Co3RuAg6Cu6 (No. 6), uniaxial [100] strain of -0.5% by DFT (PBEsol) => lattice constant a 4.614 Å, lattice parameter b 2.663 Å, unit-cell edge length c 17.51 Å, volumetric mass density 10.12 g/cc, nearest-neighbor distance averaged over all atoms 2.601 Å, d_min(Ag–first shell) 2.655 Å
Ni2GeS4 (No. 227) by r2SCAN meta-GGA => lattice constant a 9.772 Å, volumetric mass density 4.530 g/cc, nearest-neighbor distance averaged over all atoms 2.327 Å, d_min(S–first shell) 2.327 Å, maximum first-shell bond length around sulfur 2.328 Å
HfZrIr2Co2In2 (No. 115) by DFT (PBEsol) => lattice constant a 4.484 Å, unit-cell edge length c 6.355 Å, volumetric mass density 13.02 g/cc, nearest-neighbor distance averaged over all atoms 2.744 Å
Ta2MoS5Se (No. 8) by r2SCAN+D3(BJ) => lattice constant a 5.717 Å, lattice parameter b 9.878 Å, unit-cell edge length c 6.417 Å, volumetric mass density 6.687 g/cc, nearest-neighbor distance averaged over all atoms 2.442 Å, conventional unit cell angle β 107.2 degrees